amorphous In-Ga oxide (In:Ga = 1:5), O atom (neighbours Ga at 1.87 Å (which has 4 O), Ga at 1.93 Å (4 O), Ga at 1.95 Å (5 O); 2.26 Å from the defect) at an O vacancy (charge 0; the missing O was bonded to 1 In and 2 Ga; nearest metals Ga at 1.6 Å, Ga at 2.1 Å, In at 2.2 Å, Ga at 3.0 Å and Ga at 3.3 Å) by r²SCAN with a full core hole (remark: such values missed their lab check; a learned potential made the glass) -> defect-induced shift of the same atom's O K-edge onset -0.16 eV, centre-of-gravity shift of the O K-edge absorption spectrum with respect to the same atom in the defect-free cell 0.32 eV
amorphous oxide with a metal composition of In:Ga:Zn = 1:3:6, O atom (of those within 4 Å) whose 1s level changes most at an O vacancy (charge 0) by r²SCAN with half a core hole (remark: such values missed their lab check; a learned potential made the glass; some sites may ionize in a larger cell; some sites include a lasting rearrangement of the glass) -> average defect-induced shift in the oxygen K-edge absorption onset over 33 sites, each referenced to the same atom without the defect -0.38 eV, O K-edge absorption onset shift relative to the same atom without the defect, minimum over 33 sites -1.12 eV, defect-induced shift of the O K-edge XAS onset for the same atom (highest of 33 sites) 0.15 eV, 1σ scatter of the energy shift of the O K-edge XAS onset over 33 sites 0.29 eV, ΔE_onset at the O K absorption edge (same atom, with defect minus without), mean over the 3 sites with 1 Ga + 2 Zn coordination -0.39 eV